DFT results

Q: What does ωB97X-D3(BJ) give for the gas-phase protolysis Ta(N(CH3)2)5 + CH3CH(CH3)OH → Ta(CH3CH(CH3)O)(N(CH3)2)4 + HN(CH3)2?
A: The Ta-N distance (reacting bond in the first reactant) is 2.02 Å, the Ta-N Mayer bond order (reacting bond in the first reactant) is 1.10, the Hirshfeld charge on the Ta in the first reactant is 0.73 e, the H-O distance (reacting bond in the second reactant) is 0.96 Å and the H-O Mayer bond order (reacting bond in the second reactant) is 0.98.

Task: estimate the ωB97X-D3(BJ) result for the protonolysis reaction TaBr5 + HN(CH3)2 → Ta(N(CH3)2)Br4 + HBr in the gas phase.
Answer: Ta-N distance (new bond in the first product) 1.90 Å, Ta-N Mayer bond order (new bond in the first product) 1.37, Hirshfeld charge on the Ta in the first product 0.55 e, H-Br distance (new bond in the second product) 1.42 Å and H-Br Mayer bond order (new bond in the second product) 0.99